Simulation summary

* cubic MgCoIrSn (#216), under biaxial strain of +3% in the (110) plane: HLE17 density of states within about 0.2 eV of the Fermi energy 0.469 states/eV per atom, Fermi-surface average of v_F 5.842 10⁵ m/s, spin polarisation near the Fermi level -11.79 %, largest atomic spin magnetic moment 1.396 Bohr magnetons
* tetragonal SrMg2InGe (#107): WC density of states within about 0.2 eV of the Fermi energy 0.270 states/eV per atom
* orthorhombic CoPt3Ni2Ti3 (#44): HSE06 hybrid DFT density of states within about 0.2 eV of the Fermi energy 0.610 states/eV per atom
* cubic PuSn3 (#221): HISS (remark: not the ground state) density of states within about 0.2 eV of the Fermi energy 0.742 states/eV per atom, spin polarisation near the Fermi level 42.66 %, largest atomic spin magnetic moment 5.102 Bohr magnetons
* tetragonal La3Fe2O3P2 (#139), [100]–[001] shear strain: +3%: r2SCAN meta-GGA density of states within about 0.2 eV of the Fermi energy 0.355 states/eV per atom, energy difference ΔE with respect to the unstrained lattice 2.704 meV per atom, stress in shear 1.919 GPa
* tetragonal ordered TiIn0.5Al0.5 (#123): vdW-DF3-opt2 density of states within about 0.2 eV of the Fermi energy 0.833 states/eV per atom, Fermi-surface average of v_F 3.093 10⁵ m/s
* trigonal ZrMoSi2C4 (#156): mBEEF density of states within about 0.2 eV of the Fermi energy 0.230 states/eV per atom
* hexagonal SrPdAs (#187), in the BaPdAs lattice: SOGGA density of states within about 0.2 eV of the Fermi energy 0.475 states/eV per atom, Fermi-surface average of v_F 6.073 10⁵ m/s
* tetragonal Sr2Pt3AuSn4 (#115): DFT (PBEsol) (remark: doubtful) density of states within about 0.2 eV of the Fermi energy 0.406 states/eV per atom
* cubic VFe3 (#221): r2SCAN+SOC (remark: doubtful) density of states within about 0.2 eV of the Fermi energy 0.814 states/eV per atom, largest atomic spin magnetic moment 2.175 Bohr magnetons, maximum absolute local orbital moment 0.060 Bohr magnetons
* tetragonal ScNbMnFe (#131), under biaxial strain of +1.5% in the (001) plane: MS-PBEl (remark: doubtful: the cell isn't fully relaxed) density of states within about 0.2 eV of the Fermi energy 0.878 states/eV per atom, largest atomic spin magnetic moment 0.004 Bohr magnetons, energy difference ΔE with respect to the unstrained lattice 7.777 meV per atom, mean biaxial stress (tension positive) 5.686 GPa
* trigonal Rh2Ni (#164): MGGAC density of states within about 0.2 eV of the Fermi energy 0.912 states/eV per atom, Fermi-surface average of v_F 4.630 10⁵ m/s, spin polarisation near the Fermi level 20.56 %, largest atomic spin magnetic moment 0.984 Bohr magnetons
* V2CSb (P63/mmc): r2SCAN meta-GGA density of states within about 0.2 eV of the Fermi energy 0.936 states/eV per atom
* monoclinic SnSeTe (#12), ε_biax = +1% in the (100) plane, all other strains zero: DFT (PBEsol) (remark: doubtful: the average over energy may be far from the value at the Fermi level itself, and can even change the other way) density of states within about 0.2 eV of the Fermi energy 0.458 states/eV per atom
* cubic ordered Ge0.75Sn0.25 (#225): WC density of states within about 0.2 eV of the Fermi energy 0.593 states/eV per atom
* tetragonal CuNiO2 (#98): HSE06 hybrid DFT density of states within about 0.2 eV of the Fermi energy 0.381 states/eV per atom
* tetragonal Ta2Co3Al (#123): PBEsol+SOC density of states within about 0.2 eV of the Fermi energy 0.909 states/eV per atom
* tetragonal PbSnZnSe3 (#107): DFT (PBEsol) density of states within about 0.2 eV of the Fermi energy 0.118 states/eV per atom
* NiPd5Cd2 (I4/mmm): PBEsol+SOC density of states within about 0.2 eV of the Fermi energy 1.027 states/eV per atom, largest atomic spin magnetic moment 0.657 Bohr magnetons, maximum absolute local orbital moment 0.109 Bohr magnetons
* monoclinic Hg2InBi5 (#8): DFT (PBEsol) density of states within about 0.2 eV of the Fermi energy 0.473 states/eV per atom
* tetragonal In5Sn3 (#123): DFT (PBEsol) (remark: doubtful) density of states within about 0.2 eV of the Fermi energy 0.427 states/eV per atom
* cubic ScCo2 (#227), spin polarization neglected: DFT (PBEsol) density of states within about 0.2 eV of the Fermi energy 1.274 states/eV per atom, energy relative to the ferromagnetically initialized state 0.55 meV per Co atom
* tetragonal LaPtPdIn2 (#129), [110]–[001] shear strain: +0.75%: DFT (PBEsol) (remark: doubtful) density of states within about 0.2 eV of the Fermi energy 0.686 states/eV per atom
* orthorhombic Co3Cu3Sn2 (#47): BLYP density of states within about 0.2 eV of the Fermi energy 0.920 states/eV per atom, spin polarisation near the Fermi level -43.36 %, largest atomic spin magnetic moment 0.704 Bohr magnetons
* SrCaPd2Al4Si2 (C2): MN15-L density of states within about 0.2 eV of the Fermi energy 0.261 states/eV per atom
* V8Zn (I4/mmm), +1% uniaxial strain along [100]: r2SCAN meta-GGA (remark: doubtful: the average over energy may be far from the value at the Fermi level itself, and can even change the other way) density of states within about 0.2 eV of the Fermi energy 1.150 states/eV per atom
* rhombohedral TiCo2Al2 (#160), uniaxial strain ε = -2% along [0001]: DFT (PBEsol) density of states within about 0.2 eV of the Fermi energy 0.983 states/eV per atom, spin polarisation near the Fermi level -20.32 %, largest atomic spin magnetic moment 0.665 Bohr magnetons, energy difference ΔE with respect to the unstrained lattice 3.651 meV per atom, uniaxial stress (+ tensile, − compressive) -4.322 GPa
* trigonal Rh4NiCu (#156), uniaxial strain ε = -2.4% along [0001]: DFT-LDA density of states within about 0.2 eV of the Fermi energy 1.588 states/eV per atom, spin polarisation near the Fermi level -0.93 %, largest atomic spin magnetic moment 0.547 Bohr magnetons
* tetragonal HfAu2 (#139), at 3 GPa: DFT (PBEsol) density of states within about 0.2 eV of the Fermi energy 0.471 states/eV per atom, Fermi-surface average of v_F 2.992 10⁵ m/s
* tetragonal CoPtAs (#129): r2SCAN meta-GGA density of states within about 0.2 eV of the Fermi energy 0.277 states/eV per atom
* orthorhombic Zn2GaMg (#51), uniaxial strain ε = -2% along [001]: r2SCAN+SOC density of states within about 0.2 eV of the Fermi energy 0.288 states/eV per atom
* tetragonal Gd2BiO2 (#139): PBEsol+U+SOC density of states within about 0.2 eV of the Fermi energy 0.136 states/eV per atom, largest atomic spin magnetic moment 6.816 Bohr magnetons, maximum absolute local orbital moment 0.007 Bohr magnetons